Computed values

Q: What does transition-state theory on optB88-vdW//r2SCAN+rVV10 (no better than guessing on published processes) give for the initial uptake of bis(ethylcyclopentadienyl)ruthenium after the inhibitor aniline (100 Pa; a layer with a one-molecule gap in each cell wherever it stays) on bare Ru(0001) versus amorphous Si2N2O with 1.7 NH2, 3.4 OH and 3.4 NH per nm² (partial pressure of the precursor: 10 Pa) (remark: r2SCAN+rVV10 missed its lab check on sticking probabilities; first steps on ideal surfaces, not a film's selectivity; one patch of a glass that a learned potential made; the slab has a lower form; this approach missed its lab check on selectivity; uptake on Ru(0001) may be too high; uptake on Si2N2O may be too high)?
A: The lg of the substrate-to-substrate uptake rate ratio, Ru(0001) divided by Si$_{2}$N$_{2}$O, T = 150 °C is 20.8, the lg of the substrate-to-substrate uptake rate ratio, Ru(0001) divided by Si$_{2}$N$_{2}$O, T = 250 °C is 16.7 and the lg of the substrate-to-substrate uptake rate ratio, Ru(0001) divided by Si$_{2}$N$_{2}$O, T = 350 °C is 14.0.